When B on N's site next to B on N's site in h-BN (P63/mmc) (at the measured lattice, charge +1, spin 1/2, about Cs symmetry, nucleus: B with 4 B at 1.56 to 1.81 Å, part of the defect and with the most spin, mean of 2 alike) is calculated with HSE06 (remark: in a test radical the isotropic part was over 25% off the all-electron value), the smallest-magnitude ¹¹B A-tensor principal component is 0.87 MHz, the principal ¹¹B hyperfine coupling constant with the second-largest absolute value is -1.46 MHz, the principal ¹¹B hyperfine coupling constant with the largest absolute value is 43.4 MHz and the core contribution to A_iso(¹¹B) is -18.8 MHz.
When Sn on Zr's site in ZrB2 (P6/mmm) is calculated with optB86b-vdW on r2SCAN geometries (remark: not checked against measurements; may not be converged with the cell's size), the solution energy of Sn relative to bulk Sn and bulk Zr is 6.54 eV.
When a surface Mo atom (bonded to 10 Mo, and to O and S of the adsorbate; 0.1 Å above the adsorbate-free surface's top heavy atom; one of 2 alike) beside reacted SO2 (split into 2 × O (on Mo) and S (on Mo)) on adsorbate-free Mo(110) (surface concentration Γ = 0.89 nm⁻²) is calculated with r2SCAN ΔSCF on r2SCAN+rVV10 geometries (remark: other products may be lower), the Mo 3d5/2 core-level binding energy (CLBE, Fermi-level reference, aligned to one measured peak) is 228.02 eV, the binding energy offset of the molybdenum 3d5/2 photoemission peak from the substrate's own peak is 0.13 eV, the initial-state Mo 3d5/2 chemical shift referenced to the substrate signal is 0.28 eV and the final-state contribution to the Mo 3d5/2 core-level shift relative to the substrate peak is -0.15 eV.
We ran r2SCAN+rVV10 on the reaction O-Sb(NMe2)2* + H2O + H2O → O-Sb(NMe2)(OH)* + HNMe2 + H2O (co-reactant's ligand exchange; following O-H* + Sb(NMe2)3 → O-Sb(NMe2)2* + HNMe2; the grafted Sb is bonded to one O of the surface) on α-cristobalite SiO2(101) with 4.9 Q3 silanols (single Si-OH) per nm² (lateral cell area of 1.63 nm²) and found that its Bader charge of reacting Sb (TS) is 1.80 e and its Bader charge of reacting N (TS) is -1.20 e.